Simulation summary

[RPBE] Ti at the symmetric Σ5 (210)[001] tilt GB in Mo (bcc), solute concentration per unit boundary area: 1.13 nm⁻² (remark: the same calculation in r2SCAN missed its lab check; the solute's site lies off the boundary plane): minimum segregation energy over all sites, relative to the most stable bulk Mo site (negative if bound) = 0.05 eV